First-principles data

compound, space group, system, theory, volume per atom [Å^3/atom]
YMnFeGe₂, "I-4m2, tetragonal", under biaxial strain of +0.75% in the (001) plane, DFT-PBEsol, 15.9